With optB88-vdW, we obtain for ScAuHg (#123) a calculated band gap of 0.00 eV.